compound  system  theory  remark  result
an O vacancy near the interface of Al2O3 on Ga-terminated GaAs(001)  0.1 Å into the amorphous Al2O3 from interface 2, the lower cation-terminated (001) face of GaAs against Al2O3, at a site bonded to 1 Al + 2 Ga  HSE06  one site in one model; a metastable level; a lower structure may be missing; this method missed its lab check  energy of the +2/+1 transition level relative to the valence-band edge of GaAs 0.73 eV; EC − Et (+2/+1, GaAs) 0.52 eV; (+2/+1) charge transition level above the a-Al2O3 VBM 3.49 eV; thermodynamic transition level (+2/+1), energy below the conduction band minimum of amorphous Al2O3 1.95 eV
interstitial H near the HfO2/GaAs(001) interface, the GaAs being Ga-terminated  0.1 Å into the amorphous HfO2 from interface 2, the lower cation-terminated (001) face of GaAs against HfO2, bonded to 1 O at charge +1, bonded to 1 Ga + 1 Hf at charge -1  HISS  one site in one model; one charge is only metastable; the H stays a proton, with its electrons on the stack's own atoms; the same calculation in HSE06 missed its lab check  energy of the +1/0 transition level relative to the valence-band edge of GaAs 1.72 eV